Simulation summary

Calculations on Al12 Nb1 (Im-3) with PBEsol (remark: doubtful) yield a density of states within about 0.4 eV of the Fermi level of 0.468 states/eV per atom.
Calculations on a germanium dopant on a silicon site (next to 4 Si) in Si1 Sn1 (P3m1) (1 in 12) with r²SCAN+rVV10 yield a density of states within about 0.4 eV of the Fermi level of 0.142 states/eV per atom.
With AM05, we obtain for a lead dopant on a magnesium site in Ga3 Mg1 (P6₃/mmc) (1 in 6) a density of states within about 0.4 eV of the Fermi level of 0.423 states/eV per atom.
Calculations on a neutral H interstitial in ZrTaNb2N4 (P-6m2) (32-atom cell) with PBEsol yield a density of states within about 0.4 eV of the Fermi level of 0.253 states/eV per atom.